r²SCAN+rVV10 gives F-43m CdSe (110) on top of I-42d ZnSnSb2 (110) (remark: not checked against measurements) a ΔEv (CdSe relative to ZnSnSb2) of -1.33 eV and a ΔEc (CdSe relative to ZnSnSb2) of -0.47 eV.
HSE predicts that F-43m CdSe(100) on I-42d CuAlTe2(001), fit 2 (remark: not checked against measurements) has a ΔEv (CdSe relative to CuAlTe2) of -1.18 eV and a ΔEc (CdSe relative to CuAlTe2) of -1.90 eV.
r²SCAN+rVV10 with HSE06 band edges gives Fm-3m HoN (100) on top of I-42m Cu2WS4 (001) (remark: 4f levels left out) a ΔEv (HoN relative to Cu2WS4) of 1.73 eV and a ΔEc (HoN relative to Cu2WS4) of 0.25 eV.
r²SCAN+rVV10 with HSE06 band edges gives P2/c InTaO4(110) on F-43m InAs(110) a ΔEv (InTaO4 relative to InAs) of -2.89 eV and a ΔEc (InTaO4 relative to InAs) of 2.17 eV.
HSE predicts that I-42d MgSiAs2 (110) on top of I-42d MgGeP2 (110) (remark: not checked against measurements) has a ΔEv (MgSiAs2 relative to MgGeP2) of 0.37 eV and a ΔEc (MgSiAs2 relative to MgGeP2) of 0.04 eV.
r²SCAN+rVV10 with HSE06 band edges predicts that R-3m CuAlO2 (01-12) on top of P-4m2 InGaAs2 (112) [zincblende (110)] has a ΔEv (CuAlO2 relative to InGaAs2) of -1.40 eV and a ΔEc (CuAlO2 relative to InGaAs2) of 1.54 eV.
r²SCAN+rVV10 with HSE06 band edges predicts that P4_2/mnm TiO2 (101) on top of P6_3/mmc LiO (0001) has a ΔEv (TiO2 relative to LiO) of -1.83 eV and a ΔEc (TiO2 relative to LiO) of -2.82 eV.
r²SCAN+rVV10 with HSE06 band edges predicts that I4_1/amd ScVO4 (110) on top of Pnma LaInO3 (110) has a ΔEv (ScVO4 relative to LaInO3) of -1.19 eV and a ΔEc (ScVO4 relative to LaInO3) of -1.40 eV.
r²SCAN+rVV10 with HSE06 band edges predicts that Ama2 Sr2SnS4 (010) on top of Cmcm BaZnOS (010) has a ΔEv (Sr2SnS4 relative to BaZnOS) of 0.40 eV and a ΔEc (Sr2SnS4 relative to BaZnOS) of 0.60 eV.
r²SCAN+rVV10 with HSE06 band edges gives Pnma LaYO3(001) on Fm-3m Rb2Te(110) a ΔEv (LaYO3 relative to Rb2Te) of -1.15 eV and a ΔEc (LaYO3 relative to Rb2Te) of 2.69 eV.
HSE gives I-42d AgAlSe2(103) on I-42d AgInS2(103), fit 4 (remark: not checked against measurements) a ΔEv (AgAlSe2 relative to AgInS2) of 0.09 eV and a ΔEc (AgAlSe2 relative to AgInS2) of 0.95 eV.
r²SCAN+rVV10 with HSE06 band edges predicts that R-3c NdAlO3(11-20) on Pca21 ZrO2(110) (remark: 4f levels left out) has a ΔEv (NdAlO3 relative to ZrO2) of 0.91 eV and a ΔEc (NdAlO3 relative to ZrO2) of 1.09 eV.
r²SCAN+rVV10 predicts that I-42d AgInS2 (110) on top of F-43m ZnSe (110) (remark: not checked against measurements) has a ΔEv (AgInS2 relative to ZnSe) of 0.04 eV and a ΔEc (AgInS2 relative to ZnSe) of -0.94 eV.
HSE predicts that I-42d CdSnP2 (110) on top of P-4m2 AlInAs2 (112) [zincblende (110)], fit 2 (remark: not checked against measurements) has a ΔEv (CdSnP2 relative to AlInAs2) of -0.18 eV and a ΔEc (CdSnP2 relative to AlInAs2) of -0.39 eV.
r²SCAN+rVV10 with HSE06 band edges predicts that P-1 HfZrO4 (001) [baddeleyite (001)] on top of Fm-3m BaF2 (111) has a ΔEv (HfZrO4 relative to BaF2) of 2.30 eV and a ΔEc (HfZrO4 relative to BaF2) of -1.17 eV.
r²SCAN+rVV10 with HSE06 band edges predicts that P-3m1 HfSe2 (0001) on top of I4/mcm BaTe2 (112) has a ΔEv (HfSe2 relative to BaTe2) of -0.95 eV and a ΔEc (HfSe2 relative to BaTe2) of -1.03 eV.
r²SCAN+rVV10 with HSE06 band edges gives Pnma BaSi2O5 (100) on top of P6_3/mmc WSe2 (0001) a ΔEv (BaSi2O5 relative to WSe2) of -0.91 eV and a ΔEc (BaSi2O5 relative to WSe2) of 4.36 eV.
r²SCAN+rVV10 with HSE06 band edges gives P4_32_12 Cu2S (101) on top of Cmc2_1 Sr2Nb2O7 (010) a ΔEv (Cu2S relative to Sr2Nb2O7) of 2.47 eV and a ΔEc (Cu2S relative to Sr2Nb2O7) of -0.26 eV.
r²SCAN+rVV10 with HSE06 band edges gives Fddd Sc2S3 (001) on top of Pnma CuSbS2 (001) a ΔEv (Sc2S3 relative to CuSbS2) of -0.64 eV and a ΔEc (Sc2S3 relative to CuSbS2) of -0.34 eV.
r²SCAN+rVV10 with HSE06 band edges gives I-42m Cu2WS4(001) on I4/mmm BaO2(001) a ΔEv (Cu2WS4 relative to BaO2) of -0.91 eV and a ΔEc (Cu2WS4 relative to BaO2) of -2.46 eV.
r²SCAN+rVV10 with HSE06 band edges predicts that Fd-3m Si (100) on top of I-42d MgSiAs2 (001), fit 3 (remark: this method missed its lab check) has a ΔEv (Si relative to MgSiAs2) of 0.50 eV and a ΔEc (Si relative to MgSiAs2) of -0.14 eV.
r²SCAN+rVV10 with HSE06 band edges predicts that Aea2 Si2CN4 (100) on top of P3_121 GeO2 (10-11) has a ΔEv (Si2CN4 relative to GeO2) of 2.03 eV and a ΔEc (Si2CN4 relative to GeO2) of 2.36 eV.
r²SCAN+rVV10 predicts that F-43m AlAs(110) on P-4m2 AlInAs2(100) [zincblende (110)], fit 2 (remark: not checked against measurements) has a ΔEv (AlAs relative to AlInAs2) of -0.48 eV and a ΔEc (AlAs relative to AlInAs2) of 0.07 eV.
r²SCAN+rVV10 with HSE06 band edges predicts that P4/ncc Sr3SiO5 (110) on top of R-3 CaSnO3 (0001) has a ΔEv (Sr3SiO5 relative to CaSnO3) of 1.44 eV and a ΔEc (Sr3SiO5 relative to CaSnO3) of 2.25 eV.